## SiGe2N4 (#227)
DFT-PBEsol results
formation energy: -0.40 eV/atom